Calculated properties

formula & symmetry & case & theory & surface energy [J/m²] \\
\hline
(100)-oriented tetragonal ordered Si₁.₅Ge₀.₅C surface & I4̄m2, tetragonal & 9.8 Å thick & PET-MAD-S 1.6 (machine-learned potential) & 1.44 \\